Relaxed structures from a DFT study of these cases:
- the reaction Zr(SCH3)2* + F* + CH3SH(g) → Zr(SCH3)3* + HF(g) at a top Zr atom (originally bonded to 6 F; already out on the surface, 6.4 Å from its lattice site) on fluorinated monoclinic ZrO2(-111), with 18.0 F per nm²
- the reaction Zr(SCH3)3* + F* → Zr vacancy + ZrF(SCH3)3(g) at a top Zr atom (originally bonded to 6 F; already out on the surface, 6.4 Å from its lattice site) on fluorinated monoclinic ZrO2(-111), with 18.0 F per nm²
- the reaction Zr* + 4 F* → Zr vacancy + ZrF4(g) at a top Zr atom (originally bonded to 6 F; already out on the surface, 6.4 Å from its lattice site) on fluorinated monoclinic ZrO2(-111), with 18.0 F per nm²
- the reaction Zr* + 4 F* + 3 CH3SH(g) → Zr vacancy + ZrF(SCH3)3(g) + 3 HF(g) at a top Zr atom (originally bonded to 6 F; already out on the surface, 6.4 Å from its lattice site) on fluorinated monoclinic ZrO2(-111), with 18.0 F per nm²
- a top Zr atom (originally bonded to 6 F; already out on the surface, 6.4 Å from its lattice site) carrying 2 SCH3 (the surface has 2 F fewer) on fluorinated monoclinic ZrO2(-111), with 18.0 F per nm²
- a top Zr atom (originally bonded to 6 F; already out on the surface, 6.4 Å from its lattice site) carrying 3 SCH3 (the surface has 3 F fewer) on fluorinated monoclinic ZrO2(-111), with 18.0 F per nm²

They can include metastable forms and reference structures, such as a clean host or a free molecule. Learned potentials proposed many of the starting structures, and made any amorphous part.

A slab (3 C, 45 F, 9 H, 48 O, 3 S and 36 Zr atoms), relaxed in r2SCAN+rVV10 with the first 48 atoms held:
144
Lattice="11.9703 0 0 -4.9808 11.1149 0 0 0 30" pbc="T T F"
F 9.416 1.998 6.005
F 3.769 5.708 6.004
F -1.879 9.416 6
F 6.556 1.361 6.582
F 0.907 5.067 6.582
F 7.224 8.771 6.582
F 2.499 2.951 6.812
F 8.819 6.657 6.812
F 3.168 10.36 6.813
F -0.054 2.424 6.918
F 6.268 6.127 6.92
F 0.618 9.832 6.919
F 1.662 0.015 7.116
F 7.983 3.722 7.116
F 2.332 7.427 7.116
F 10.669 0.321 7.457
F 5.018 4.027 7.457
F -0.633 7.733 7.457
Zr 9.733 2.516 7.792
Zr 4.082 6.221 7.793
Zr -1.568 9.925 7.79
O 4.276 0.652 7.855
O -1.375 4.358 7.854
O 4.945 8.062 7.856
Zr 6.382 0.217 8.083
Zr 0.73 3.923 8.081
Zr 7.05 7.628 8.082
Zr 3.832 2.529 8.253
Zr -1.818 6.235 8.253
Zr 4.502 9.94 8.254
F 8.421 0.907 8.529
F 2.77 4.612 8.528
F -2.88 8.319 8.529
Zr 0.496 0.382 8.725
Zr 6.815 4.087 8.724
Zr 1.165 7.793 8.724
F 1.828 2.098 8.913
F 8.149 5.802 8.914
F 2.499 9.507 8.915
O 5.924 2.207 8.965
O 0.273 5.912 8.964
O 6.593 9.617 8.966
O -0.662 2.122 9.224
O 5.658 5.827 9.225
O 0.008 9.533 9.225
O 8.57 3.279 9.473
O 2.92 6.984 9.473
O -2.73 10.69 9.473
O 3.851 2.973 10.193
O -1.816 6.653 10.213
O 4.533 10.389 10.196
O 6.677 0.239 10.533
O 0.999 3.951 10.525
O 7.349 7.624 10.597
O 0.224 0.301 10.828
O 6.555 4.007 10.83
O 0.901 7.711 10.834
Zr 5.557 2.017 11.133
O 4.243 0.464 11.24
Zr -0.132 5.75 11.151
Zr 6.238 9.433 11.16
Zr -0.265 2.361 11.289
O -1.404 4.147 11.33
O 4.921 7.863 11.267
Zr 0.383 9.782 11.336
Zr 6.053 6.063 11.401
Zr 8.609 3.553 11.5
Zr 2.985 7.268 11.495
Zr -2.692 10.987 11.55
O 9.755 1.747 11.629
O 4.074 5.441 11.626
O -1.571 9.154 11.596
Zr 8.467 0.154 11.765
Zr 2.787 3.827 11.764
Zr -2.843 7.566 11.838
O 1.725 1.929 12.078
O 8.109 5.554 12.15
O 2.465 9.309 12.051
O 7.346 1.989 12.348
O 1.673 5.691 12.355
O -3.964 9.413 12.38
O 4.478 2.885 12.658
O -1.14 6.581 12.719
O 5.16 10.28 12.686
F -0.217 2.737 13.393
O 6.068 6.458 13.447
O 0.484 10.2 13.374
O 2.712 0.128 13.637
F 8.894 3.678 13.682
O 3.286 7.442 13.658
O 8.111 0.027 13.914
O 2.452 3.752 13.931
O -3.241 7.447 13.942
F 0.788 7.629 14.073
Zr 2.16 9.28 14.142
O 0.17 0.164 14.307
Zr 1.428 1.763 14.322
O 6.493 3.862 14.258
Zr 7.737 5.5 14.28
Zr 2.127 5.781 14.433
Zr 7.552 2.036 14.606
F 6.247 8.854 14.64
Zr -3.555 9.503 14.639
O 5.634 1.444 14.688
Zr 4.57 3.368 14.651
Zr 5.227 10.862 14.717
Zr -1.204 7.086 14.789
O -1.499 9.071 14.836
F 9.696 1.694 14.909
F 0.217 5.334 14.89
O 4.069 5.326 15.098
Zr -0.682 10.961 15.055
Zr 4.901 7.183 15.188
F 3.292 1.872 15.422
F -2.421 5.551 15.36
F 3.928 9.225 15.36
F 1.059 9.808 15.772
F 6.718 6.304 15.851
F 2.434 7.11 15.94
F 0.781 2.526 15.956
F -2.785 10.969 15.969
F -3.826 8.622 16.317
F 7.51 0.858 16.374
H -1.529 3.615 16.545
F -0.519 7.182 16.572
F 5.673 10.753 16.581
F 5.149 3.185 16.654
S 8.044 3.631 16.738
F 4.892 7.509 17.049
C 9.74 3.246 17.289
H 9.863 2.174 17.42
S 4.615 0.133 17.678
H 3.018 1.965 17.915
Zr 6.454 1.933 17.999
H 2.536 9.944 18.071
H 9.891 3.755 18.238
H 2.335 0.38 18.348
H 4.259 10.325 18.318
C 3.207 1.024 18.426
C 3.287 10.251 18.797
F 5.774 3.056 19.355
H 3.447 1.206 19.471
S 7.837 0.734 19.575
H 3.328 9.513 19.595

A slab (3 C, 45 F, 9 H, 48 O, 3 S and 36 Zr atoms), relaxed in r2SCAN+rVV10 with the first 48 atoms held:
144
Lattice="11.9703 0 0 -4.9808 11.1149 0 0 0 30" pbc="T T F"
F 9.416 1.998 6.005
F 3.769 5.708 6.004
F -1.879 9.416 6
F 6.556 1.361 6.582
F 0.907 5.067 6.582
F 7.224 8.771 6.582
F 2.499 2.951 6.812
F 8.819 6.657 6.812
F 3.168 10.36 6.813
F -0.054 2.424 6.918
F 6.268 6.127 6.92
F 0.618 9.832 6.919
F 1.662 0.015 7.116
F 7.983 3.722 7.116
F 2.332 7.427 7.116
F 10.669 0.321 7.457
F 5.018 4.027 7.457
F -0.633 7.733 7.457
Zr 9.733 2.516 7.792
Zr 4.082 6.221 7.793
Zr -1.568 9.925 7.79
O 4.276 0.652 7.855
O -1.375 4.358 7.854
O 4.945 8.062 7.856
Zr 6.382 0.217 8.083
Zr 0.73 3.923 8.081
Zr 7.05 7.628 8.082
Zr 3.832 2.529 8.253
Zr -1.818 6.235 8.253
Zr 4.502 9.94 8.254
F 8.421 0.907 8.529
F 2.77 4.612 8.528
F -2.88 8.319 8.529
Zr 0.496 0.382 8.725
Zr 6.815 4.087 8.724
Zr 1.165 7.793 8.724
F 1.828 2.098 8.913
F 8.149 5.802 8.914
F 2.499 9.507 8.915
O 5.924 2.207 8.965
O 0.273 5.912 8.964
O 6.593 9.617 8.966
O -0.662 2.122 9.224
O 5.658 5.827 9.225
O 0.008 9.533 9.225
O 8.57 3.279 9.473
O 2.92 6.984 9.473
O -2.73 10.69 9.473
O 3.852 2.973 10.192
O -1.816 6.655 10.212
O 4.532 10.388 10.198
O 6.678 0.238 10.532
O 0.999 3.95 10.523
O 7.349 7.626 10.599
O 0.224 0.301 10.829
O 6.554 4.005 10.831
O 0.901 7.713 10.834
Zr 5.559 2.014 11.129
Zr -0.133 5.75 11.149
O 4.243 0.465 11.236
Zr 6.236 9.435 11.165
Zr -0.267 2.36 11.288
O -1.404 4.147 11.327
O 4.92 7.863 11.268
Zr 0.384 9.784 11.339
Zr 6.053 6.063 11.401
Zr 8.608 3.552 11.499
Zr 2.985 7.27 11.495
O 9.754 1.748 11.628
O 4.075 5.44 11.629
O -1.568 9.155 11.6
Zr -2.69 10.988 11.55
Zr 8.471 0.152 11.77
Zr 2.784 3.828 11.759
Zr -2.843 7.567 11.837
O 1.724 1.93 12.077
O 8.112 5.553 12.148
O 2.464 9.31 12.054
O 1.672 5.691 12.349
O 7.342 1.985 12.351
O -3.961 9.416 12.384
O 4.475 2.876 12.658
O -1.142 6.579 12.714
O 5.164 10.282 12.692
F -0.218 2.734 13.392
O 6.073 6.458 13.444
O 0.489 10.221 13.377
O 2.716 0.135 13.64
F 8.891 3.672 13.676
O 3.286 7.441 13.656
O 8.115 0.026 13.921
O 2.452 3.751 13.925
O -3.236 7.447 13.944
F 0.784 7.637 14.058
Zr 2.162 9.282 14.147
O 0.175 0.163 14.328
Zr 1.43 1.767 14.321
O 6.485 3.866 14.254
Zr 7.742 5.497 14.279
Zr 2.129 5.784 14.428
Zr 7.559 2.036 14.606
Zr 4.563 3.37 14.637
F 6.255 8.857 14.647
Zr -3.548 9.505 14.639
O 5.631 1.464 14.735
Zr 5.229 10.864 14.74
Zr -1.199 7.087 14.784
O -1.491 9.073 14.832
F 9.703 1.701 14.913
F 0.219 5.339 14.884
O 4.069 5.328 15.089
Zr -0.678 10.961 15.069
Zr 4.909 7.184 15.179
F -2.402 5.538 15.337
F 3.288 1.885 15.437
F 3.933 9.214 15.356
F 6.735 6.326 15.843
F 1.062 9.813 15.77
F 2.405 7.109 15.933
F 0.775 2.53 15.953
F -2.76 10.962 15.972
F -3.812 8.631 16.321
F 7.533 0.883 16.376
H -1.563 3.552 16.578
F -0.546 7.171 16.58
F 5.644 10.742 16.6
F 5.113 3.244 16.697
S 8.011 3.681 16.687
F 4.875 7.46 17.044
C 9.667 3.264 17.32
H 9.735 2.197 17.524
S 4.634 0.126 17.706
Zr 6.385 2.031 17.945
H 2.772 1.682 17.96
H 9.813 3.832 18.236
H 2.346 0.006 18.379
C 3.105 0.778 18.464
F 7.755 1.392 19.094
H 3.326 0.995 19.505
S 5.37 3.315 19.73
H 7.103 2.344 21.138
C 6.192 2.912 21.306
H 6.42 3.849 21.81
H 5.503 2.336 21.92

A molecule (3 C, 1 F, 9 H, 3 S and 1 Zr atoms), relaxed in r2SCAN+rVV10:
17
pbc="F F F"
Zr -0.03 0.453 -0.387
F 0.359 2.319 -0.269
S 0.986 -0.457 -2.386
C 0.035 -1.965 -1.969
H -0.661 -2.187 -2.774
H 0.723 -2.793 -1.814
H -0.564 -1.877 -1.046
S 0.958 -0.629 1.546
C 2.597 0.1 1.156
H 2.969 0.605 2.045
H 3.279 -0.692 0.857
H 2.558 0.838 0.349
S -2.413 0.048 -0.22
C -2.656 1.362 1.034
H -1.717 1.82 1.354
H -3.295 2.137 0.617
H -3.129 0.917 1.906

A molecule (3 C, 1 F, 9 H, 3 S and 1 Zr atoms), relaxed in r2SCAN+rVV10:
17
pbc="F F F"
Zr 0.053 0.295 0.033
F -0.307 -1.577 -0.207
S -1.869 1.618 -0.588
C -1.995 0.653 -2.145
H -1.978 1.347 -2.982
H -1.166 -0.051 -2.288
H -2.922 0.086 -2.143
S 0.581 0.773 2.341
C -0.88 -0.205 2.868
H -1.51 0.426 3.49
H -0.546 -1.075 3.429
H -1.492 -0.556 2.03
S 1.924 0.989 -1.326
C 2.874 -0.46 -0.722
H 3.079 -1.128 -1.555
H 3.804 -0.104 -0.286
H 2.348 -1.032 0.051
